1. Ti-Cu-Ga compound TiCu3Ga in #63: DFT (r2SCAN) electron occupation of the 4p subshell per gallium atom 3.0, Ga 4p-band center vs. EF (occupied states) -3.66 eV